First-principles data

r²SCAN predicts that a Zn atom (bonded to 4 O; 2.51 Å from the defect) at interstitial H (charge -1; as H on metal; nearest metals Zn at 1.8 Å, In at 1.9 Å, Zn at 2.5 Å, In at 3.4 Å and Zn at 3.5 Å) in InGaZnO4 (amorphous, quench rate = 3 K/ps) (remark: not checked against measurements; a learned potential made the glass; usually not the lowest form at this charge; includes a lasting rearrangement of the glass; without the cell's charged background, about 0.2 eV higher per unit of positive charge; with the core hole its sign may differ) has an initial-state Zn 1s core-level binding energy shift relative to the Zn average in the defect-free film of 0.25 eV and an initial-state Zn 1s core-level binding energy shift relative to the same atom in the defect-free structure of 0.15 eV.
r²SCAN gives a Zn atom (bonded to 4 O; 3.72 Å from the defect) at an O vacancy (charge +2; the missing O was bonded to 1 In and 3 Zn; nearest metals Zn at 1.9 Å, In at 2.6 Å, Zn at 2.7 Å, Zn at 2.7 Å and Zn at 3.1 Å) in amorphous In-Zn oxide (In:Zn = 1:3) (remark: not checked against measurements; a learned potential made the glass; without the cell's charged background, about 0.2 eV higher per unit of positive charge; with the core hole its sign may differ) an initial-state Zn 1s core-level binding energy shift relative to the Zn average in the defect-free film of 0.45 eV and an initial-state Zn 1s core-level binding energy shift relative to the same atom in the defect-free structure of 0.28 eV.
r²SCAN predicts that a Zn atom (bonded to 4 O; 3.36 Å from the defect) at an O vacancy holding one H (charge +1; as H on metal; the missing O was bonded to 3 Ga; nearest metals Ga at 1.8 Å, Ga at 2.0 Å, Ga at 2.3 Å, Ga at 3.3 Å and Zn at 3.4 Å) in a-GaZnO (Ga:Zn = 2:1) (remark: not checked against measurements; a learned potential made the glass; without the cell's charged background, about 0.2 eV higher per unit of positive charge; with the core hole its sign may differ) has an initial-state Zn 1s core-level binding energy shift relative to the Zn average in the defect-free film of 0.13 eV and an initial-state Zn 1s core-level binding energy shift relative to the same atom in the defect-free structure of 0.05 eV.
r²SCAN predicts that a Zn atom (bonded to 3 O; to 4 O without the defect; 3.59 Å from the defect) at an O vacancy holding two H (charge +2; as one H on metal and a hydroxyl; the missing O was bonded to 2 In and 1 Ga; nearest metals Ga at 1.9 Å, In at 2.1 Å, In at 2.2 Å, Ga at 3.2 Å and Ga at 3.2 Å) in non-crystalline In–Ga–Zn oxide with [In]:[Ga]:[Zn] = 1:3:2 (remark: not checked against measurements; a learned potential made the glass; without the cell's charged background, about 0.2 eV higher per unit of positive charge; with the core hole its sign may differ) has an initial-state Zn 1s core-level binding energy shift relative to the Zn average in the defect-free film of 0.96 eV and an initial-state Zn 1s core-level binding energy shift relative to the same atom in the defect-free structure of 0.80 eV.
r²SCAN gives a Zn atom (bonded to 4 O; 1.94 Å from the defect) at an O vacancy (charge +2; the missing O was bonded to 2 Ga and 1 Zn; nearest metals Ga at 1.7 Å, Zn at 1.9 Å, Ga at 1.9 Å, Zn at 3.3 Å and In at 3.3 Å) in non-crystalline In–Ga–Zn oxide with [In]:[Ga]:[Zn] = 1:1:2 (remark: not checked against measurements; a learned potential made the glass; the structure isn't a minimum in HSE06; includes a lasting rearrangement of the glass; without the cell's charged background, about 0.2 eV higher per unit of positive charge; with the core hole its sign may differ) an initial-state Zn 1s core-level binding energy shift relative to the Zn average in the defect-free film of 0.42 eV and an initial-state Zn 1s core-level binding energy shift relative to the same atom in the defect-free structure of 0.52 eV.
r²SCAN predicts that a Zn atom (bonded to 4 O; 3.98 Å from the defect) at interstitial H (charge -1; as H on metal; nearest metals Zn at 1.7 Å, Zn at 1.8 Å, Zn at 2.4 Å, Zn at 2.6 Å and Zn at 2.6 Å) in amorphous In-Ga-Zn oxide (In:Ga:Zn = 1:1:4) (remark: not checked against measurements; a learned potential made the glass; usually not the lowest form at this charge; without the cell's charged background, about 0.2 eV higher per unit of positive charge; with the core hole its sign may differ) has an initial-state Zn 1s core-level binding energy shift relative to the Zn average in the defect-free film of 0.12 eV and an initial-state Zn 1s core-level binding energy shift relative to the same atom in the defect-free structure of -0.19 eV.
r²SCAN predicts that a Zn atom (bonded to 4 O; 3.31 Å from the defect) at an O vacancy holding two H (charge 0; as two H on metals; the missing O was bonded to 3 In and 1 Ga; nearest metals Ga at 1.9 Å, In at 2.3 Å, In at 2.6 Å, In at 2.6 Å and Ga at 3.3 Å) in amorphous In-Ga-Zn oxide (In:Ga:Zn = 2:1:2) (remark: not checked against measurements; a learned potential made the glass; with the core hole its sign may differ) has an initial-state Zn 1s core-level binding energy shift relative to the Zn average in the defect-free film of -0.13 eV and an initial-state Zn 1s core-level binding energy shift relative to the same atom in the defect-free structure of -0.38 eV.
r²SCAN gives a Zn atom (bonded to 5 O; 3.80 Å from the defect) at an O vacancy (charge 0; the missing O was bonded to 3 In and 1 Ga; nearest metals In at 2.0 Å, In at 2.1 Å, In at 2.3 Å, Ga at 2.6 Å and In at 3.5 Å) in non-crystalline In–Ga–Zn oxide with [In]:[Ga]:[Zn] = 5:1:3 (remark: not checked against measurements; a learned potential made the glass; it may ionize in a larger cell; with the core hole its sign may differ) an initial-state Zn 1s core-level binding energy shift relative to the Zn average in the defect-free film of -0.11 eV and an initial-state Zn 1s core-level binding energy shift relative to the same atom in the defect-free structure of 0.01 eV.